Na$_2$CoGeO$_4$ (Pmn2$_1$, orthorhombic); r2SCAN+U (remark: without scattering by spins); lattice thermal conductivity along the a axis at 300 K from the Boltzmann transport equation with r2SCAN+U: 13.56 W/(m K); κ$_{lat}$,b (300 K, BTE, r²SCAN+U): 6.08 W/(m K); lattice thermal conductivity along the c axis at 300 K (BTE, r2SCAN+U): 9.54 W/(m K); lattice thermal conductivity along the most conductive direction at 300 K (BTE, r2SCAN+U): 13.56 W/(m K); directionally averaged isotopically pure lattice thermal conductivity κ$_{lat}$ at 300 K from the Boltzmann transport equation with r²SCAN+U: 9.80 W/(m K)
beta-Cu$_3$V$_2$O$_8$; r2SCAN+U (remark: without scattering by spins); lattice thermal conductivity along the a axis at 300 K from the Boltzmann transport equation with r2SCAN+U: 6.95 W/(m K); κ$_{lat}$,b (300 K, BTE, r²SCAN+U): 7.50 W/(m K); lattice thermal conductivity along the c axis at 300 K (BTE, r2SCAN+U): 4.22 W/(m K); lattice thermal conductivity along the most conductive direction at 300 K (BTE, r2SCAN+U): 7.50 W/(m K); directionally averaged isotopically pure lattice thermal conductivity κ$_{lat}$ at 300 K from the Boltzmann transport equation with r²SCAN+U: 5.79 W/(m K)